CoAl(110) on Al2O3(01−12) (corundum structure)
functional: r²SCAN+rVV10
remark: this method failed a lab check: a work of adhesion's change between two substrates
work of separation: 1.40 J m⁻²
effective work of adhesion min(W_sep, 2γ_metal): 1.40 J m⁻²
angle of contact: 118 deg

film of SrPd2(110) [Fd-3m] on CaZrO3(100) [Pnma]
functional: r²SCAN+rVV10
remark: this method failed a lab check: work of separation
work of separation: 1.50 J m⁻²

KMgF3(100) [Pm-3m] on a Sr2TiO4(001) [I4/mmm] substrate, lattice match 2
functional: r²SCAN+rVV10 with HSE06 band edges
Ev(KMgF3) - Ev(Sr2TiO4): -3.67 eV
Ec(KMgF3) - Ec(Sr2TiO4): 2.60 eV

film of Ti5Te4(110) [I4/m] on Zn2SnO4(010) [Imma] [spinel (110)]
functional: r²SCAN+rVV10
remark: this method failed a lab check: work of separation
work of separation: 2.29 J m⁻²

film of Co2FeAl(100) [Fm-3m] on CaZrO3(010) [Pnma], lattice match 2
functional: r²SCAN+rVV10
closest atomic contact across the interface: 1.88 Å
interface dipole (ID): 0.756 eV

Hf3InC2 (P63/mmc)
functional: DFT-r2SCAN
volume per atom: 15.9 Å3/atom

film of Pt(100) [Fm-3m] on CsPbBr3(010) [Pnma], lattice match 2
functional: r²SCAN+rVV10
closest atomic contact across the interface: 2.48 Å
interface dipole (ID): 0.361 eV

film of CdF2(111) [Fm-3m] on Ta2O5(111) [C2/c]
functional: r²SCAN+rVV10
work of separation: 1.18 J m⁻²
closest atomic contact across the interface: 2.04 Å
interface dipole (ID): -0.218 eV